LAK with a full core hole on r²SCAN geometries run on a-InGaZnO₄, O atom (neighbours Ga at 1.82 Å (which has 4 O), Zn at 1.89 Å (3 O), In at 2.17 Å (6 O)), defect-free, quenched sample 3, 1 eV broadening, energy scale calibrated to ZnO's measured peak (remark: such values missed their lab check; a learned potential made the glass) finished: onset of the O K-edge absorption (where the cross-section reaches 0.25 Mb) = 532.17 eV, centroid of the O K-edge absorption (over 528 to 548 eV) = 538.50 eV, peak energy of the O K-edge absorption (1st of 3 peaks) = 534.5 eV, peak energy of the O K-edge absorption (2nd of 3 peaks) = 537.5 eV, peak energy of the O K-edge absorption (3rd of 3 peaks) = 544.5 eV
r²SCAN with a full core hole run on amorphous In-Ga-Zn-O (In:Ga:Zn = 3:1:1), O atom (neighbours Ga at 1.84 Å (which has 4 O), Zn at 2.04 Å (4 O), Zn at 2.07 Å (5 O), In at 2.15 Å (6 O)), defect-free, quenched sample 2, 1 eV broadening, energy scale calibrated to ZnO's measured peak (remark: such values missed their lab check; a learned potential made the glass) finished: onset of the O K-edge absorption (where the cross-section reaches 0.25 Mb) = 532.76 eV, centroid of the O K-edge absorption (over 528 to 548 eV) = 538.61 eV, peak energy of the O K-edge absorption (1st of 2 peaks) = 535.1 eV, peak energy of the O K-edge absorption (2nd of 2 peaks) = 537.9 eV